DFT results

1. O-site vacancy in an amorphous InGaZnO4 model cooled at 270 K/ps, mean over sites: HISS + transition-state theory with r²SCAN prefactors (remark: a learned potential made the glass; not checked against measurements; leaves out hops that are too fast for the theory, which lowers the mean) log10 vacancy hopping rate [s⁻¹], lowest-E_a jump, charge +2, 100 °C 3.4
2. an interstitial H2 molecule in amorphous In-Ga-Zn oxide (In:Ga:Zn = 4:2:3), mean over sites beside voids: DD-PBE0 + transition-state theory with r²SCAN prefactors (remark: a learned potential made the glass; not checked against measurements) log10 of the lowest-barrier hop rate per second for H2 migration, charge 0, at 100 °C -5.6, log10 of the lowest-barrier hop rate per second for H2 migration, charge 0, at 250 °C -0.4, log10 of the lowest-barrier hop rate per second for H2 migration, charge 0, at 400 °C 2.5
3. fluorine incorporated in place of oxygen in an amorphous In-Ga-O network (In-to-Ga ratio of 3 to 1), mean over sites: HISS + transition-state theory with r²SCAN prefactors (remark: a learned potential made the glass; not checked against measurements; a lower hop is often missed; one hop doesn't show how mobile it is) log10 Γ for the lowest-barrier hop of F to another site, Γ in s⁻¹, q = +1, 100 °C -10.9, log10 Γ for the lowest-barrier hop of F to another site, Γ in s⁻¹, q = +1, 250 °C -4.0, log10 Γ for the lowest-barrier hop of F to another site, Γ in s⁻¹, q = +1, 400 °C -0.2
4. a-Ga-Zn-O (Ga:Zn = 5:1) containing an Cl_i defect, mean over sites: DD-PBE0 + transition-state theory with r²SCAN prefactors (remark: a learned potential made the glass; not checked against measurements; a lower hop is often missed; one hop doesn't show how mobile it is) log10 Γ for the lowest-barrier hop of Cl to another site, Γ in s⁻¹, q = -1, 100 °C -3.8, log10 Γ for the lowest-barrier hop of Cl to another site, Γ in s⁻¹, q = -1, 250 °C 1.1, log10 Γ for the lowest-barrier hop of Cl to another site, Γ in s⁻¹, q = -1, 400 °C 3.8
5. amorphous indium gallium zinc oxide (In:Ga:Zn = 1:1:2 in atomic ratio) with interstitial oxygen, mean over sites: DD-PBE0 + transition-state theory with r²SCAN prefactors (remark: a learned potential made the glass; not checked against measurements; it may sooner change its charge at most sites; a lower hop is often missed) log10 of the lowest-barrier hop rate per second, charge 0, O-O bond passing to another pair of O, at 100 °C -7.1, log10 of the lowest-barrier hop rate per second, charge 0, O-O bond passing to another pair of O, at 250 °C -1.3, log10 of the lowest-barrier hop rate per second, charge 0, O-O bond passing to another pair of O, at 400 °C 1.9
6. a-In-Ga-O (In:Ga = 2:1) containing an H_i defect, mean over sites: DD-PBE0 + transition-state theory with r²SCAN prefactors (remark: a learned potential made the glass; not checked against measurements; only 9 of 32 sites gave a value; in r2SCAN it would probably ionise first at some sites; a larger cell would probably lower r2SCAN's barrier at most sites) order of magnitude (log10) of the per-second rate of the lowest-barrier hop from H on metal to hydroxyl at 100 °C, charge -1 -2.2, order of magnitude (log10) of the per-second rate of the lowest-barrier hop from H on metal to hydroxyl at 250 °C, charge -1 2.3
7. interstitial O in amorphous In-Ga-Zn oxide (In:Ga:Zn = 5:1:3), mean over sites: r²SCAN + transition-state theory (remark: a learned potential made the glass; not checked against measurements; it may sooner change its charge at most sites; a lower hop is often missed) log10 of the lowest-barrier hop rate per second, charge 0, O-O bond passing to another pair of O, at 100 °C -0.7, log10 of the lowest-barrier hop rate per second, charge 0, O-O bond passing to another pair of O, at 250 °C 3.2, log10 of the lowest-barrier hop rate per second, charge 0, O-O bond passing to another pair of O, at 400 °C 5.4
8. O vacancy in amorphous In–Ga–Zn–O with a cation ratio In:Ga:Zn of 1:2:1, mean over sites: HSE06 + transition-state theory with r²SCAN prefactors (remark: a learned potential made the glass; not checked against measurements) log10 vacancy hopping rate [s⁻¹], lowest-E_a jump, charge +2, 100 °C 4.8